Relaxed structures from a DFT study of atomic Ru adsorbed on Ru(0001) precovered with 11.8 O per nm²

They can include metastable forms and reference structures, such as a clean host or a free molecule. Learned potentials proposed many of the starting structures, and made any amorphous part.

A slab (O12Ru65), relaxed in rev-vdW-DF2 with the first 32 atoms held:
77
Lattice="10.8425 0 0 -5.4212 9.3898 0 0 0 22.5" pbc="T T F"
Ru 0 1.565 6
Ru 2.711 1.565 6
Ru 5.421 1.565 6
Ru 8.132 1.565 6
Ru -1.355 3.912 6
Ru 1.355 3.912 6
Ru 4.066 3.912 6
Ru 6.777 3.912 6
Ru -2.711 6.26 6
Ru 0 6.26 6
Ru 2.711 6.26 6
Ru 5.421 6.26 6
Ru -4.066 8.607 6
Ru -1.355 8.607 6
Ru 1.355 8.607 6
Ru 4.066 8.607 6
Ru 1.355 0.783 8.138
Ru 4.066 0.783 8.138
Ru 6.777 0.783 8.138
Ru 9.487 0.783 8.138
Ru 0 3.13 8.138
Ru 2.711 3.13 8.138
Ru 5.421 3.13 8.138
Ru 8.132 3.13 8.138
Ru -1.355 5.477 8.138
Ru 1.355 5.477 8.138
Ru 4.066 5.477 8.138
Ru 6.777 5.477 8.138
Ru -2.711 7.825 8.138
Ru 0 7.825 8.138
Ru 2.711 7.825 8.138
Ru 5.421 7.825 8.138
Ru -1.352 3.905 10.247
Ru 6.769 3.912 10.244
Ru -4.045 8.601 10.245
Ru -1.384 8.604 10.247
Ru -0.007 1.567 10.261
Ru 2.709 1.575 10.283
Ru 5.419 1.567 10.261
Ru 8.13 1.558 10.3
Ru 1.35 3.928 10.28
Ru 4.066 3.927 10.278
Ru -2.716 6.282 10.251
Ru -0.005 6.258 10.292
Ru 2.71 6.272 10.268
Ru 5.422 6.254 10.291
Ru 1.37 8.609 10.272
Ru 4.044 8.611 10.269
Ru 2.708 3.134 12.326
Ru 1.385 0.816 12.408
Ru 4.036 0.824 12.408
Ru 0.053 3.138 12.402
Ru 5.366 3.137 12.403
Ru 1.252 5.413 12.415
Ru 4.169 5.413 12.416
Ru -1.343 5.473 12.393
Ru 6.764 5.474 12.396
Ru -0.006 7.805 12.392
Ru 5.427 7.808 12.394
Ru 6.779 0.771 12.524
Ru 9.484 0.772 12.525
Ru 8.132 3.106 12.507
Ru -2.717 7.821 12.459
Ru 2.712 7.776 12.467
O -2.707 6.238 13.649
O -4.075 8.624 13.644
O -1.346 8.624 13.633
O 0.119 1.628 13.677
O 5.305 1.629 13.68
O 8.13 1.557 13.746
O -1.253 3.959 13.65
O 6.678 3.957 13.65
O 1.323 8.489 13.692
O 4.1 8.491 13.694
O 1.002 5.433 14.438
O 4.421 5.433 14.439
Ru 2.711 5.955 14.373
